Computed values

[EAM (force field)] Mg2Pt3Pd8 [P-1] (remark: without LO-TO splitting): highest phonon wavenumber at q = 0 (without LO–TO splitting) = 369 cm-1
[DFT-r2SCAN] SnPt2Se6 [P-31m], sheet, 1 layer: IP = 6.10 eV